{"formula": "P-6m2 WN(10-10) on I4/mcm CsN3(110)", "xc": "r²SCAN+rVV10", "remark": "this method failed a lab check: work of separation", "work of separation [J/m^2]": 0.22}
{"formula": "orthorhombic BaTiO₃ (100) covered by BaNb₇O₉ (001)", "xc": "r²SCAN+rVV10", "remark": "this method failed a lab check: work of separation", "work of separation [J/m^2]": 3.00}